Within r2SCAN+rVV10//rev-vdW-DF2, HfNI(ads) → HfI(ads) + N(ads) on HfN(100) (Hf/N termination) (remark: this method puts whole depositions too far uphill) is found to have a reaction energy relative to isolated adsorbed species, without coadsorbate interactions of 2.78 eV. the reaction HCOOH* → HCO* + OH* on Mo(110) precovered with 2.3 (Cp) per nm² (1.75 nm² cell) was studied in harmonic transition-state theory on RPBE//rev-vdW-DF2, where its log10(k_f/s⁻¹) at 200 °C equals 11.8, its log10(k_f/s⁻¹) at 300 °C equals 12.1, its log10(k_f/s⁻¹) at 400 °C equals 12.3 and its log10 k_b (s⁻¹ per site, unit coverages) at 300 °C equals 1.3. The sulfur–lithium complex (S_N–Li_Al) in wurtzite AlN (charge 0, spin 1/2, about Cs symmetry, nucleus: N with 4 Al at 1.89 to 1.90 Å, 2.88 Å from the atom with the most spin) was studied in r2SCAN on HSE06 geometries, where its C_Q(¹⁴N) equals 0.12 MHz and its Voronoi spin population of the atom equals 0.040 electrons. Within binary-encounter-Bethe (BEB) theory on G0W0 levels//ωB97X-D3(BJ), gaseous ZrCl4(NHMe2) (name: tetrachloro(dimethylamine)zirconium) (remark: not checked against measurements) is found to have a σ_max (total electron-impact ionization) of 26.5 Å² and a peak position of the electron-impact ionization cross section of 71 eV. thermal ALD of TiN on N/Ti-terminated TiN(100) from TiCpCl3, then N2H4 (doses: 10 Pa for 2 s then 100 Pa for 10 s, with 5 s purges) was studied in a mean-field microkinetic model on optB88-vdW//rev-vdW-DF2 (worse than guessing on published processes) (remark: this model missed its lab check; the model lacks some of a nitride's states, so a lack of growth may be false; the model has no sink for the precursor's carbon, so any that stays limits growth; no growth of TiN; that may be false, as this functional puts deposition too far uphill), where its net N deposition per ALD cycle at 400 °C equals 0.040 atoms/nm² and its net Ti deposition per ALD cycle at 400 °C equals 0.040 atoms/nm². A C atom (in a molecule with no bond to the surface; bonded to 3 H and Pt; one of 3 alike) of intact adsorbed Pt(MeCp)Me3 on bare NiAl(110) (coverage 1.08 per nm²) was studied in r2SCAN+rVV10, where its bond length d(C-H) equals 1.09 Å, its bond length d(C-Pt) equals 2.06 Å and its height relative to the topmost heavy atom of the surface before adsorption equals 6.5 Å. Within r2SCAN+rVV10, the reaction La-O + HBr → La-Br + H-O of one molecule with one La-O bond in amorphous phase of La₂O₃ (attack at the La of one LaO7 unit, on a typical 2.46 Å bond whose leaving O is shared by 4 La at 104°, 106° and 135° to it) (remark: a learned potential made the glass; other bonds change too; the molecule falls apart with no barrier; the attacked bond doesn't fully break; includes a lasting rearrangement of the glass) is found to have a zero-point energy correction to the reaction energy (relative to the free gas and the empty glass) of 0.15 eV. Within HSE06 on r2SCAN geometries, an O atom (bonded to 3 In and 1 Zn; 3.92 Å from the defect) at an O vacancy (charge +2; the missing O was bonded to 3 In; nearest metals In at 2.2 Å, In at 2.5 Å, In at 3.1 Å, Ga at 3.5 Å and In at 3.5 Å) in amorphous In-Ga-Zn oxide (In:Ga:Zn = 3:1:1) (remark: such values missed their lab check; a learned potential made the glass) is found to have a ¹⁷O QCC (C_Q) of -2.64 MHz. the gas-phase dissociation LaH(OiPr)2 → La(OiPr)2 + H was studied in PBE0-D3(BJ)//ωB97X-D3(BJ) (remark: not checked against measurements), where its ΔE_diss(0 K) equals 2.64 eV. Within PBEsol on HSE06 geometries, the oxygen–carbon complex (O_N–C_N) in sinoite (Si₂N₂O) (charge +1, spin 1/2, about C1 symmetry, nucleus: Si with 2 O at 1.59 to 1.78 Å, 1 N at 1.69 Å and 1 C at 1.79 Å, 1.79 Å from the atom with the most spin) is found to have a Voronoi spin population of the atom of 0.019 electrons. Within HISS, aluminum incorporated on the titanium sublattice (Al_Ti) in anatase (TiO₂) (total spin moment of 2 μB in the +1 charge state and 1 μB in the 0 charge state) (remark: the same atoms are lower as another defect; the host also self-traps holes; such values missed their lab check) is found to have an E_abs for hole photoemission to the valence band from q = +1 (vertical) of 2.83 eV. a single Mo adatom on Si-substituted Al(111) (Si in 1/4 of the top layer) was studied in r2SCAN+rVV10 (remark: the adatom is metastable, as it's lower once it enters or rearranges the surface; the added element's arrangement is assumed), where its place-exchange energy with a surface atom equals -1.732 eV. Within LAK on r2SCAN geometries, an O atom (neighbours Zn at 2.00 Å (which has 4 O), In at 2.10 Å (6 O), In at 2.12 Å (5 O); 3.22 Å from the defect) at an O vacancy holding one H (charge +1; as H on metal; the missing O was bonded to 3 In and 1 Zn; nearest metals In at 2.1 Å, In at 2.2 Å, In at 2.6 Å, Zn at 3.3 Å and In at 3.4 Å) in amorphous In-Zn oxide (In:Zn = 5:1) (remark: such values missed their lab check; a learned potential made the glass) is found to have a ¹⁷O QCC (C_Q) of 4.30 MHz and an EFG tensor asymmetry of 0.55. one adsorbed Mn atom on a (111)-oriented Ir substrate compressed by 1.5% along both in-plane directions was studied in r2SCAN+rVV10, where its shortest distance to an Ir atom at the most stable adsorption site equals 2.53 Å, its adatom height at the lowest-energy site, relative to the outermost atom of the clean surface equals 2.01 Å, its Bader charge at the lowest-energy site equals 0.83 e, its absolute Hirshfeld spin moment of the adatom at its most stable site equals 4.43 Bohr magnetons and its relative energy of the hcp site with respect to the fcc site equals -0.031 eV. An O atom (bonded to 3 W of the surface) of the adsorbed product of the step OH* → O* + H* (earlier: OH is adsorbed alone) on pristine W(110) (θ = 0.88 nm⁻²) was studied in r2SCAN ΔSCF on r2SCAN+rVV10 geometries (remark: not checked against measurements; the product may have lower forms), where its XPS chemical shift of O 1s vs. O bonded to 2 H in H₂O(g) (adsorbate-free surface work function added) equals -4.50 eV, its O 1s binding-energy shift excluding final-state relaxation, with the pre-adsorption surface work function added (reference: O bonded to 2 H in gas-phase H₂O) equals 1.45 eV and its final-state (FS) term of the O 1s CLS (ref. O bound to 2 H in H₂O gas, adsorbate-free surface WF added) equals -5.95 eV. Within rev-vdW-DF2, scission of surface-bound RhCl(PF₃)₂ into surface-bound RhCl(PF₃) and PF₃ on Rh(211) predosed with Al to 5.6 atoms/nm² (surface cell area 1.78 nm²) (remark: this method missed its lab check on clean surfaces' barriers; an adsorbed state may be short-lived; it may split as it lands) is found to have an activation barrier relative to the adsorbed reactant of 0.38 eV. Within rev-vdW-DF2//r2SCAN+rVV10, the etch step *InF + HF(g) → *InF-F + H (on 1 O) (HF splitting its H-F bond; once the site has reacted with 1 HF) on clean (111) face of In₂O₃ in the bixbyite structure (1.78 nm² surface cell) (remark: not checked against measurements) is found to have a pre-reaction adsorption energy (negative = favorable) of -0.98 eV and a product energy minus the sum of the isolated reactant energies of -1.00 eV. Within DD-PBE0 on HSE06 geometries, B on Mg's site next to Ti on Mg's site in MgO in Fm-3m (charge +1, spin 1, about C1 symmetry, nucleus: O with 4 Mg at 2.01 to 2.08 Å and 1 Ti at 2.08 Å, 2.08 Å from the atom with the most spin) is found to have a Fermi contact hyperfine coupling a_iso of ¹⁷O of 1.59 MHz, an anisotropic part b of the ¹⁷O hyperfine interaction (A∥ = a_iso + 2b) of -1.73 MHz, an electric quadrupole interaction constant eQV_zz/h of O-17 of 1.59 MHz and a Voronoi spin population of the atom of 0.027 electrons. Y on Hf's site next to interstitial H in monoclinic HfO2 in P21/c (net spin 1 μB at charge -1 and 0 μB at charge -2, in a metastable form at charge -1) was studied in HISS + one-dimensional multiphonon theory with HSE06 coupling (remark: one charge is never the lowest (negative U); the pair isn't bound at some charges; depends on where the coupling is taken; such values missed their lab check badly, and real capture can be far faster), where its direct NMP electron capture cross section, 300 K, charge state -1 equals 1.1e-18 cm². Within DFT (r2SCAN), N on O's site near the interface of amorphous Al2O3 on β-Ga2O3(-201) (β-Ga₂O₃, d = 3.3 Å from interface 1) (remark: one site in one model; a metastable level in HSE06; the same calculation in HSE06 missed its lab check) is found to have a (+2/+1) charge transition level above the VBM of β-Ga₂O₃ of 1.31 eV and a (+1/0) charge transition level above the VBM of β-Ga₂O₃ of 0.18 eV. a Ga vacancy near the interface between Al₂SiO₅ and GaN(0001) (6.1 Å inside GaN from its Ga-polar (0001) interface with Al₂SiO₅ (interface 1), bonded to 4 N) was studied in hybrid DFT (HSE06) (remark: one site in one model; this method missed its lab check), where its vertical transition level relative to the valence band maximum of GaN, q = -2 → -3 equals 2.98 eV, its Franck-Condon shift in the final state of the -2 → -3 charge transition equals 0.71 eV, its vertical transition level relative to the valence band maximum of GaN, q = -3 → -2 equals 1.69 eV, its Franck-Condon shift in the final state of the -3 → -2 charge transition equals 0.58 eV and its ΔQ between the relaxed geometries of charge states -2 and -3 equals 1.9 amu^½ Å. Within PBE0-D3(BJ)/SMD//B3LYP-D4, aqueous-phase scission of the Si-N linkage of the cluster Si(NH₂)F₂-N(SiH₃)₂ (model for Si3N4) by HO₂⁻, keeping the anion's O-O bond unbroken (associative pathway, 3 additional explicit waters, etchant concentration 1 mol/L) (remark: this method missed its lab check) is found to have a Gibbs energy change from the isolated reactants to the fifth transition state (H transfer) at 25 °C of -9.5 kJ mol⁻¹, a ΔG of the fifth intermediate (adduct) vs. separated reactants at 25 °C of -8.4 kJ mol⁻¹, a ΔG(TS6, Si–N cleavage) vs. separated reactants at 25 °C of 0.1 kJ mol⁻¹ and a ΔG of the product complex vs. separated reactants (25 °C) of -64.1 kJ mol⁻¹. Within RPBE//rev-vdW-DF2, Co(EtCp)2 adsorbed on Si-terminated CoSi2(111) precovered with 2.0 (EtCp) per nm² (surface cell area 1.49 nm²) (remark: the same calculation in rev-vdW-DF2 missed its lab check on clean surfaces; includes a transfer of charge that depends on the cell, and is probably overstated; the search may have missed a lower arrangement of the layer) is found to have a shift in adsorption energy vs. the clean surface (positive if weaker) of 0.93 eV. Within B3LYP-D4/C-PCM with 12 explicit outer waters, [WO(C₇H₄O₃)(OH)₂(H₂O)] in water (octahedral, singlet, ligand bound by 1 carboxyl O and 1 phenolic O; ligand, in any protonation state: salicylate) is found to have a number of H-bonds accepted from outer-shell waters of 5.